DFT results

Q: What does LC-ωPBE-D3(BJ)/SMD//B3LYP-D4 give for the aqueous wet-etch step in which two HF together break the Ge-Si bond of the SiGe model Ge(SiH3)(OH)2-SiH3 (3 further explicit waters, etchant at 1 mol/L, its parts already together, direct path with no adduct) (remark: this method missed its lab check)?
A: The ΔGRC relative to isolated reactants (T = 25 °C) is 19.1 kJ mol⁻¹, the ΔG(TS1) vs. separated reactants (Ge-F forms, Ge-Si breaks, 25 °C) is 166.7 kJ mol⁻¹, the Gibbs energy with respect to the infinitely separated reactants of the intermediate with the bond cleaved and a new group attached to the centre at 25 °C is 158.3 kJ mol⁻¹ and the Gibbs free energy change from the separated reactants to the product complex at 25 °C is -3.2 kJ mol⁻¹.